Simulation summary

We ran HISS on the (100) facet of K2PtH4 (P4_2/mnm, No. 136) (slab thickness = 11.1 Å) and found that its ionization potential (IP) is 5.84 eV.
We ran DFT-HSE06 on the (010) facet of ScBi3Se6 (P2_1/m, No. 11) (slab thickness = 6.0 Å) and found that its ionization potential (IP) is 5.50 eV.
When the (100) facet of KLiS (P4/nmm, No. 129) (slab thickness = 17.1 Å) is calculated with r2SCAN+rVV10, the ionization potential (IP) is 4.31 eV.
When the (11-20) facet of CsMnBiCl6 (P312, No. 149) (slab thickness = 10.2 Å) is calculated with DFT-HSE06, the ionization potential (IP) is 7.18 eV.
When the (100) facet of BeAg2SnSe4 (I-4, No. 82) (slab thickness = 8.8 Å) is calculated with N12-SX, the ionization potential (IP) is 5.21 eV.
We ran PBEsol+D3 on the (001) facet of monoclinic NaSbS2 (C2/c, No. 15) (slab thickness = 8.5 Å) and found that its ionization potential (IP) is 4.62 eV.
We ran HISS+SOC on the (010) facet of Cs2BaCd2Se4 (C2/m, No. 12) (slab thickness = 6.7 Å) and found that its ionization potential (IP) is 4.00 eV.
When the (11-20) facet of Na4AgI5 (R-3m, No. 166) (slab thickness = 8.9 Å) is calculated with DFT-r2SCAN, the ionization potential (IP) is 5.63 eV.
When the (11-20) facet of Na2ZrTeO6 (R-3, No. 148) (slab thickness = 8.3 Å) is calculated with DFT-r2SCAN, the ionization potential (IP) is 6.80 eV.
When a freestanding sheet of Tl2O (R-3m, No. 166) (1L) is calculated with DFT (LDA), the ionization potential (IP) is 4.96 eV.
When the (010) surface of SrZrO3 (C2/c) (10.0 Å film) is calculated with HSE12, the ionization potential (IP) is 5.76 eV.
When the (010) facet of double perovskite Sr2InReO6 (slab thickness = 8.6 Å) is calculated with DFT-HSE06, the ionization potential (IP) is 4.89 eV.
When the (010) surface of Ge2Si5C (Cm) (5.5 Å film) is calculated with HSEsol (remark: doubtful: the cells may differ in a second way, such as a distortion that only some of them made, so their differences needn't come from the stated change), the ionization potential (IP) is 5.16 eV.
We ran DFT-HSE06 on the (001) surface of Mg2GeSi2O8 (C2/m) (15.2 Å film) and found that its ionization potential (IP) is 7.77 eV.
When the (100) facet of BeCd4Te5 (Imm2, No. 44) (slab thickness = 8.9 Å) is calculated with mBEEF, the ionization potential (IP) is 5.73 eV.
When the (110) facet of Al2PSb (I-42d, No. 122) (slab thickness = 10.3 Å) is calculated with HSE12, the ionization potential (IP) is 5.82 eV.
We ran HSEsol on the (100) facet of Tl2HSBr (P2_1/m, No. 11) (slab thickness = 6.0 Å) and found that its ionization potential (IP) is 5.46 eV.
We ran HSEsol+SOC on the (11-20) facet of ZnInAsTe (R3m, No. 160) (slab thickness = 4.3 Å) and found that its ionization potential (IP) is 5.68 eV.
When the (10-10) facet of BaV2CoO8 (P-3, No. 147) (slab thickness = 8.9 Å) is calculated with DFT-r2SCAN, the ionization potential (IP) is 7.51 eV.
We ran SCAN+rVV10 on the (010) facet of InGaTe3 (Cc, No. 9) (slab thickness = 19.2 Å) and found that its ionization potential (IP) is 5.47 eV.
We ran DFT-PBEsol on the (010) facet of MgCdS2 (Pmmn, No. 59) (slab thickness = 10.6 Å) and found that its ionization potential (IP) is 5.39 eV.
We ran WC on the (100) surface of Y2Se2Te (Immm) (8.4 Å film) and found that its ionization potential (IP) is 4.69 eV.
When the (010) facet of Si (P2_1/m, No. 11) (11.5 Å slab, dangling bonds saturated with H) is calculated with TASK, the ionization potential (IP) is 4.94 eV.
We ran DFT-PBEsol on the (010) surface of InSbTe4 (C2/m) (4.3 Å film) and found that its ionization potential (IP) is 4.21 eV.
We ran DFT-PBEsol on the (100) facet of In4AlP2Sb3 (C2, No. 5) (slab thickness = 9.7 Å) and found that its ionization potential (IP) is 4.36 eV.
We ran HISS+SOC on the (11-20) facet of MgAuP (P3m1, No. 156) (slab thickness = 10.3 Å) (remark: doubtful: this k-mesh is coarse for a metal) and found that its ionization potential (IP) is 5.26 eV.
We ran DFT (LDA) on a slab cut parallel to the (001) plane of CdHfF6 (thickness t ≈ 8 Å) and found that its ionization potential (IP) is 10.20 eV.
We ran HSE12s on the (010) facet of InAlN2 (Pna2_1, No. 33) (slab thickness = 10.0 Å) and found that its ionization potential (IP) is 6.26 eV.
We ran DFT-r2SCAN on the (010) facet of Ag2MnCr2S6 (C2/m, No. 12) (slab thickness = 5.1 Å) (remark: doubtful: the run may have ended in a false, metastable or unconverged electronic or spin state) and found that its ionization potential (IP) is 5.33 eV.
We ran HSE12s on the (110) surface of CdSnHg2Se4 (Pmn21) (11.4 Å film) and found that its ionization potential (IP) is 5.35 eV.
When a freestanding sheet of BiSb5Se6Te3 (Cm, No. 8) (2L) is calculated with DFT (LDA), the ionization potential (IP) is 5.54 eV.
When the (11-20) facet of InNiO3 (R3c, No. 161) (slab thickness = 7.8 Å) is calculated with DFT-HSE06, the ionization potential (IP) is 7.27 eV.